{"compound": "HCOOH* fragmentation step giving HCO* + OH* on an Mo(111) slab", "method": "rev-vdW-DF2", "remark": "this method missed its lab check", "activation barrier from the adsorbed reactant [eV]": 0.11, "energy of the transition state relative to the gas-phase reactant [eV]": -1.61}
{"compound": "H loss from cyclo[C(CHCH3)CHCHCHCH]* to the surface, giving cyclo[C(CHCH2)CHCHCHCH]* + H*, on Ru(0001)", "method": "rev-vdW-DF2", "remark": "this method missed its lab check", "activation barrier from the adsorbed reactant [eV]": 0.56, "energy of the transition state relative to the gas-phase reactant [eV]": -3.20}